First-principles data

compound, space group, functional, result
Nb2CoAs, "P21/m, #11", r²SCAN, B_0 191 GPa
La6Cu6O17, C2/m, r²SCAN, G 53.1 GPa; Young modulus 140 GPa; negative ratio of transverse to axial strain 0.32; ρ 6.03 g/cc; inverse volume compressibility 125 GPa; universal elastic anisotropy (A_U) 0.38
CaZnTi2O6, "C2/c, #15", r²SCAN, electron effective mass m_e* at 12° from c 1.5 m_0; m_e* (12° from a*) 6.3 m_0
Y8GaSe4S3, "R-3m, #166", r²SCAN, occupied Se 4p band centre relative to E_F -4.85 eV; S 3p orbital occupancy per atom 4.6; occupied S 3p band centre relative to E_F -5.48 eV
C12H15N3S, "P-1, #2", r²SCAN+rVV10 shifted to the HSE06 gap, energy at which direct absorption first reaches 1 per micrometre 4.06 eV; calculated absorption onset energy minus bandgap 0.22 eV; energy at which direct absorption first reaches 10 per micrometre 4.40 eV; direct optical absorption coefficient α at λ = 589 nm 0.00 per μm; η_max of an ideal 0.5 μm thick solar cell (direct transitions only) 0.0 %
Cs2PbCd2Te4, "C2/m, #12", r²SCAN+rVV10, electron DOS effective mass 0.87 m_0; CB effective density of states at room temperature 2e+19 cm^-3; CB1–CB2 separation 0.32 eV; effective hole mass 0.96 m_0; hole density-of-states effective mass 3.0 m_0; hole effective density of states (Nv) at room temperature 1.3e+20 cm^-3
Ba2CuSn3, "Fmmm, #69", r²SCAN, average Bader volume per Ba atom 30.3 Å^3; average Bader volume per Cu atom 23.4 Å^3; average Bader volume per Sn atom 37.6 Å^3
ScZr2NiCu2Ga3, "Amm2, #38", r²SCAN, size of the Zr NMR quadrupolar coupling C_Q 24.9 MHz; highest-frequency Zr NQR line 7.26 MHz; electric field gradient (EFG) V_zz at nickel nuclei -1.93 ×10²¹ V/m²; quadrupole asymmetry parameter for nickel 0.45; size of the Ni NMR quadrupolar coupling C_Q 7.57 MHz; highest-frequency Ni NQR line 3.91 MHz
SrMnPtO6, "P312, #149", r²SCAN, largest sphere-integrated spin magnetic moment 2.29 μ_B
KTaSe3, "P63mc, #186", r²SCAN+rVV10, "CIELAB lightness 70; CIELAB red-green coordinate a* -6; CIELAB b* (+ yellow, − blue) 12; chroma in the CIE L*a*b* colour space 14"
Ca2Pt3AgAl4, P-4m2, r²SCAN, optical absorption per unit volume of a small spherical particle in water between 400 and 700 nm 29 μm²/μm³; optical absorption per unit volume of a small spherical particle in water between 700 and 1350 nm 3.5 μm²/μm³
HgBeS2, "Pna21, #33", r²SCAN, average QTAIM charge of Hg 0.60 e; average QTAIM charge of Be 1.68 e; average QTAIM charge of S -1.14 e